## (100) intermetallic Au3In4Sn2 surface (No. 119), d_slab = 4.6 Å
DFT (PBEsol) results
γ_surf: 0.67 J/m^2

## Ba2SmCu3O6 (barium samarium copper oxide) (No. 123)
mBEEF results
net magnetic moment μ: 0.36 μ_B/atom

## SrRh2P2 (P3221), Ru substituting for Rh (site 2 of 2), 1 in 12
r2SCAN meta-GGA results
calculated occupied-unoccupied gap: 0.000 eV

## Ba2CaFeO6 (barium calcium iron oxide) (No. 225)
DFT (PBEsol) results
remark: without LO-TO splitting
maximum zone-center phonon frequency (no LO-TO splitting): 700 cm-1

## Ba2GaSnAs (P-1), neutral Sn vacancy, 30-atom cell
r2SCAN meta-GGA results
mean radial displacement of the defect's first coordination shell (positive outward): -0.026 Å
largest host-atom relaxation distance: 0.445 Å

## Li2SnF6 (P42/mnm), (001) surface, 13.8 Å film
r2SCAN meta-GGA results
IP: 9.15 eV

## (110) intermetallic Sc3AuGa2 surface (No. 123), d_slab = 7.2 Å
r2SCAN meta-GGA results
γ_surf: 1.23 J/m^2

## Hf2TaGe6 (hafnium tantalum germanide) (No. 21), (001) facet, d_slab = 6.9 Å
HSE03 results
remark: doubtful: it includes the strain energy of another functional's geometry
γ_surf: 1.74 J/m^2

## Cr2Se3 (chromium(III) selenide) (No. 163), Pt_Cr defect (site 2 of 3), substituted fraction x = 1/16
PET-OMat-S (machine-learned potential) results
substitution energy: 1.18 eV

## Ba3CaTe4 (barium calcium telluride) (No. 13), V_Ba^0 defect (site 2 of 3), 32-site supercell
r2SCAN meta-GGA results
mean radial displacement of the defect's first coordination shell (positive outward): 0.100 Å
largest host-atom relaxation distance: 0.184 Å

## Pd5SnSi (palladium tin silicide) (No. 123), V_Si^0 defect, 28-site supercell
r2SCAN meta-GGA results
mean radial displacement of the defect's first coordination shell (positive outward): -0.022 Å
largest host-atom relaxation distance: 0.022 Å

## Cs3RbNa2As2 (cesium rubidium sodium arsenide) (No. 156)
r2SCAN meta-GGA results
conduction-band effective mass: 0.17 m_e